Calculated properties

| compound | space group | case | functional | remark | electron affinity (EA) [eV] |
|---|---|---|---|---|---|
| BeZnS2 | Cm | (11-20) surface, 5.4 Å film | DFT-LDA | - | 4.1 |
| BiSbTe<sub>3</sub> | P2<sub>1</sub>/m | atomically thin sheet, number of layers: 2 | rev-vdW-DF2 | - | 4.6 |
| MgHg<sub>2</sub>Te<sub>3</sub>(1 0 0) slab | Imm2 | 9.2 Å slab | DFT (PBEsol) | - | 4.1 |
| BaVRuO<sub>6</sub>(11-20) slab | P312 | 5.1 Å slab | r²SCAN+D3(BJ)-ATM | not the ground state | 4.6 |
| Y2CrMnO6 | P21/c | (010) surface, 5.6 Å film | DFT (PBEsol) | not the ground state | 3.7 |
| ScIn3GaN5 | R3m | (11-20) surface, 3.4 Å film | AM05 | - | 3.0 |
| CaZnAsH(11-20) slab | R-3m | 6.1 Å slab | r2SCAN meta-GGA | - | 3.1 |
| KGeF<sub>3</sub> | - | (100)-cut slab, thickness ≈ 14 Å, indices referred to the ordered cell, Cs substituted for the outermost K | DFT (PBEsol) | - | 1.1 |
| K<sub>2</sub>HgSnSe<sub>4</sub>(0 0 1) slab | I-42m | 10.4 Å slab | DFT-LDA | - | 5.5 |
| β-Na₂ThF₆ | - | (10-10) face, 10.4 Å slab | HISS | - | 0.7 |
| ordered AlP<sub>0.6</sub>As<sub>0.2</sub>Sb<sub>0.2</sub>(11-20) slab | R3m | 6.0 Å slab | r2SCAN meta-GGA | - | 5.0 |
| H2P2ZrO6 | - | sheet | HISS | - | 1.3 |
| MgCd<sub>2</sub>S<sub>2</sub>Se(1 0 0) slab | Imm2 | 4.1 Å slab | PBEsol+D3 | - | 3.6 |
| Ba2SeTe | Pmmn | (001) surface, 9.6 Å film | HSEsol | - | 2.4 |
| K4InBr5 | I4/m | (001) surface, 9.8 Å film | HSE06 hybrid DFT | - | 1.5 |
| BaAl<sub>2</sub>Te<sub>4</sub>(1 0 0) slab | P4/nbm | 16.9 Å slab | HISS | - | 3.5 |
| Zr2N2S | P-3m1 | (11-20) surface, 3.6 Å film | WC | - | 3.9 |
| Ga2SeS | Imm2 | sheet, 2 layers | r²SCAN+D3(BJ) | - | 3.7 |
| BeHgZn3Te5 | Imm2 | (100) surface, 6.4 Å film | HSE06 hybrid DFT | - | 3.6 |
| ordered W<sub>0.5</sub>Mo<sub>0.5</sub>S<sub>1.5</sub>Se<sub>0.5</sub> | - | atomically thin sheet | HISS | doubtful | 3.8 |
| PbSb2O6-type MnSb<sub>2</sub>O<sub>6</sub>(11-20) slab | - | 7.8 Å slab | HSE06 hybrid DFT | - | 5.7 |
| MgPSe<sub>3</sub> | R-3 | atomically thin sheet, 1 monolayer | r²SCAN+D3(BJ) | - | 3.8 |
| NaGaAs(0 0 1) slab | C2/m | 21.3 Å slab | LAK | - | 2.2 |
| Cs2HgClBr3 | Immm | (100) surface, 5.4 Å film | HISS+SOC | - | 3.3 |